Simulation summary

Formula  Space group  Theory  G-modulus [GPa]  E [GPa]
NaPaO3  Pnma  r2SCAN  56  140
AlCoNiSi  F-43m, no. 216  r2SCAN  93  241
CsRh3PtGe3  Cmmm  r2SCAN  33  83
Hf7TaC8  Fm-3m  r2SCAN  209  493